Crystal, Space group, Case, Functional, Remark, Principal ⁹¹Zr hyperfine value (smallest in size) [MHz], Principal ⁹¹Zr hyperfine value (middle in size) [MHz], Principal ⁹¹Zr hyperfine value (largest in size) [MHz]
monoclinic ZrO2, P21/c, "Al on Zr's site next to N on O's site, charge +3, spin 1/2, on the O site with 3 Zr at a mean 2.09 Å, about C1 symmetry, nucleus: Zr with 7 O at 2.07 to 2.31 Å, 3.23 Å from the atom with the most spin", HSE, the isotropic part is numerically unsure by about 3 MHz; the isotropic part lacks core polarization, -16.4, -16.7, -25.9